First-principles data

With MS2, we obtain for GaAlAsSb [P3m1] a calculated E_LUMO − E_HOMO of 0.000 eV.

With GGA-PBEsol, we obtain for a neutral B interstitial in SrCo2N2 [I4/mcm] (30-atom cell) a calculated E_LUMO − E_HOMO of 0.000 eV.